formula & space group & theory & DOS at the Fermi level [per eV per atom] \\
\hline
monoclinic AuIrSb$_4$ & P2$_1$/c & r2SCAN meta-GGA & 0.16 \\
tetragonal Ni$_2$Fe$_5$ & I4/mmm & r2SCAN meta-GGA & 0.83 \\
hexagonal Sn$_2$Mn$_3$Ge & P6/mmm & r2SCAN meta-GGA & 0.38 \\
Mg3Pd4Pt3P2 & Cmmm & r2SCAN meta-GGA & 0.29 \\
tetragonal Au$_2$RhY & P4/mmm & r2SCAN meta-GGA & 0.14 \\
D03 Fe$_3$Ge & - & r2SCAN meta-GGA & 0.71 \\
orthorhombic Al$_3$Rh$_2$NiTi$_2$Hf & Amm2 & r2SCAN meta-GGA & 0.21 \\
TaPt6In & P4/mmm & r2SCAN meta-GGA & 0.14 \\
tetragonal ZnAg$_9$Mg$_2$ & P4/mmm & r2SCAN meta-GGA & 0.29 \\
tetragonal PdSrAs & I4$_1$md & r2SCAN meta-GGA & 0.39 \\
tetragonal In$_2$ZnMgSr & I$\bar{4}$m2 & r2SCAN meta-GGA & 0.44 \\
orthorhombic Ga$_2$NiY$_5$ & Pbam & r2SCAN meta-GGA & 0.78 \\
orthorhombic Zn$_2$Pd$_3$Si & Cmmm & r2SCAN meta-GGA & 0.34 \\
orthorhombic Ga$_3$RuSc$_4$ & Pmm2 & r2SCAN meta-GGA & 0.66 \\
tetragonal Cu$_2$SrBa$_2$ & P4/mbm & r2SCAN meta-GGA & 0.51 \\
monoclinic Au$_2$AgSr$_6$N & P2$_1$/c & r2SCAN meta-GGA & 0.53 \\
monoclinic SnFe$_5$ & C2/m & r2SCAN meta-GGA & 0.47 \\
Ca2Zn2I & P63/mmc & r2SCAN+rVV10 & 0.45 \\
monoclinic Zr$_5$HfC$_4$ & C2/m & r2SCAN meta-GGA & 0.41 \\
tetragonal AlPt$_{15}$Mg$_4$ & P4/mmm & r2SCAN meta-GGA & 0.87 \\
Mg2Pd6Au & P42/mnm & r2SCAN meta-GGA & 0.43 \\
orthorhombic Mn$_5$ON$_4$ & Immm & r2SCAN meta-GGA & 0.32 \\
HfRh & Immm & r2SCAN meta-GGA & 0.43 \\
tetragonal AuPt$_5$Fe$_4$ & P4/mmm & r2SCAN meta-GGA & 0.63 \\
cubic WV$_4$Ta & F$\bar{4}$3m & r2SCAN meta-GGA & 0.24 \\
BaCaAu & Pbca & r2SCAN meta-GGA & 0.80 \\
rhombohedral TaZr$_3$Sc$_3$N$_8$ & R$\bar{3}$m & r2SCAN meta-GGA & 0.15 \\
hexagonal AuTi$_4$SiN$_2$ & P$\bar{6}$m2 & r2SCAN meta-GGA & 0.39 \\
orthorhombic Nb$_3$Er$_2$Ge$_4$ & Pnma & r2SCAN meta-GGA & 0.33 \\
monoclinic Ga$_2$La$_4$P & C2/m & r2SCAN meta-GGA & 0.78 \\
orthorhombic Hf$_5$Sc$_5$Si$_6$ & Amm2 & r2SCAN meta-GGA & 0.72 \\
Mn3CuAl4 & P4/mmm & r2SCAN meta-GGA & 0.33 \\